Calculated properties

Compound & Symmetry & Case & Functional & Remark & Result \\
\hline
InGa4P4As & R3m & - & PBEsol+D3(BJ) & doubtful: it includes the strain energy of another functional's geometry & ΔEf -0.28 eV/atom \\
PtPd5As & P4/mmm, #123 & Ga replacing As, on 1 of 4 sublattice sites & r2SCAN & - & unit-cell parameter a 3.954 Å; unit-cell parameter c 6.994 Å; average distance from the impurity site to the 8 nearest atoms 2.492 Å; atomic volume change ΔΩ/Ω0 -0.173 % \\
Ag2Cu & P3m1 & Au substituting for Ag (site 6 of 6), 1 in 24 & HSE06 & - & substitution energy -0.28 eV \\
YMn2B2 & I4/mmm, #139 & (100) surface, 6.9 Å thin film & LDA & - & work function Φ 3.57 eV \\
InAl2PSb2 & P3m1, #156 & neutral Al-on-P antisite, 54-atom supercell, referenced to the pure elements & r2SCAN & - & defect formation enthalpy ΔHf 2.20 eV \\
InAl4N2P3 & R3m & - & SevenNet-l3i5 (machine-learned potential) & - & bulk modulus B0 88 GPa \\
CdZnO2 & Cm & neutral Cd vacancy (site 2 of 4), 32-atom cell & BEEF-vdW & doubtful: the moment doesn't fit the electron count, so bands are partly filled on this k-mesh & M_tot per cell 1.874 μB; maximum atom-resolved spin moment 0.350 μB \\
WPd3 & - & (100) surface slab, film thickness ca. 9 Å, {0001} surface in the underlying hexagonal setting, Ni substitution at the outermost Pd positions & HSE12s & - & D(E) averaged from about 0.2 eV below to about 0.2 eV above EF 0.660 states/eV per atom \\
La2YSn & P4/mmm, #123 & - & LDA & - & D(E) averaged from about 0.4 eV below to about 0.4 eV above EF 1.273 states/eV per atom \\
LuWO4Cl & P-1 & I substituting for Cl, 1 in 4 & HISS & - & calculated widest band gap in the vicinity of the Fermi level 4.045 eV; calculated ε(lowest unoccupied) − ε(highest occupied) 4.045 eV \\
chalcopyrite ZnSnSb2 & - & Ta replacing Zn, on 1 of 8 sublattice sites & AK13 & doubtful & M_tot per cell 2.986 μB \\
Ta3Ru4Cu & Pmmm, #47 & neutral vacant Ru site (next to 2 Cu, 6 Ru and 6 Ta), 32-atom simulation cell & r2SCAN & - & D(E) averaged from about 0.4 eV below to about 0.4 eV above EF 0.424 states/eV per atom \\
Mg4RhNi & I422, #97 & - & r2SCAN+rVV10 & - & ΔEf -0.23 eV/atom \\
CdSn3Se4 & P4/mmm, #123 & (110) surface, 11.8 Å thin film & r2SCAN & - & valence band maximum below the vacuum level 4.33 eV \\
In2S3 & R-3c, #167 & Ag replacing In, on 1 of 16 sublattice sites & HSE06 & - & calculated ε(lowest unoccupied) − ε(highest occupied) 0.791 eV; M_tot per cell 2 μB; maximum atom-resolved spin moment 0.384 μB \\
HfZr2S3Te3 & P1, #1 & free-standing 2D crystal, 1 layer thick & LDA & - & CBM depth below vacuum 5.26 eV \\
YSi3 & I4/mmm, #139 & Ti replacing Y (site 2 of 2), 12.5% Ti doping & LDA & - & D(E) averaged from about 0.4 eV below to about 0.4 eV above EF 0.415 states/eV per atom \\
MgScZr & P4/nmm, #129 & neutral Zr-on-Sc antisite, 24-atom simulation cell & HSE06 & - & D(E) averaged from about 0.4 eV below to about 0.4 eV above EF 0.697 states/eV per atom \\
Ru3CoRh2Al6 & Cmmm, #65 & - & BLYP & - & ΔEf -0.82 eV/atom \\
Ba3Mg2In7 & C2/m & neutral Mg vacancy, 36-atom cell & r2SCAN & - & average outward displacement of the defect's nearest neighbors -0.128 Å; maximum change in position of a host atom 0.160 Å \\
Ti2WMoS8 & Imm2, #44 & neutral vacant S site (site 1 of 4), 24-atom supercell, referenced to the pure elements & r2SCAN+D3(BJ) & - & defect formation enthalpy ΔHf 3.72 eV \\
IrZnIn2 & P63/mmc & - & WC & - & D(E) averaged from about 0.4 eV below to about 0.4 eV above EF 0.242 states/eV per atom \\
Mn2RuZnN & P4/mmm, #123 & neutral vacant N site, 40-atom supercell, referenced to the pure elements & r2SCAN & - & defect formation enthalpy ΔHf 0.42 eV \\
ZrNbO4F & P2221 & Ta substituting for Zr, 1 in 4 & HSE06 & doubtful: it includes the strain energy of another functional's geometry & substitution energy 4.09 eV \\